Simulation summary

(20-21) MoRu7 surface (No. 187)
functional: r²SCAN
surface energy: 3.13 J/m^2

TeZn (No. 216), H interstitial defect (H_i)
functional: the study of a defect (r2SCAN, against HSE06's band edges)
energy of formation of the defect with the Fermi energy at the gap centre, in the growth limit that favours it: 2.28 eV

B2O6PbZn (No. 13)
functional: r2SCAN+rVV10
formation energy per atom: -1.94 eV per atom

(0001) C8Na3O8Zr12 surface (No. 166), slab: large
functional: RPBE
H adsorption energy (RPBE): -0.26 eV

Co5Si (No. 123)
functional: r²SCAN
formation energy per atom: -0.08 eV per atom

ordered LiCuHg0.5Zn0.5SnS4 (No. 81)
functional: HSE06
calculated Eg: 1.83 eV

InPt5Si (No. 123)
functional: r²SCAN
calculated Eg: 0.00 eV

HfPd3 (P63/mmc)
functional: r²SCAN
G: 75 GPa
modulus of elasticity in tension: 199 GPa

O2SrZn (No. 62), ion: Mn2+
functional: r2SCAN+U, scaled to measurement
r2SCAN+U-derived photon energy of Mn(II) emission: 2.16 eV

GaRbSe3 (No. 14)
functional: Slack's formula on r2SCAN+rVV10's elastic constants
phonon thermal conductivity at T = 300 K (Slack model): 0.1 W/mK

BiO7VW (No. 2)
functional: r2SCAN+rVV10
mass density: 7.20 g/cc
signed distance to the hull of all other phases (positive above): 46 meV atom⁻¹
cohesion energy: 5.77 eV per atom

FrO3Pa (No. 221)
functional: r²SCAN
B0: 141 GPa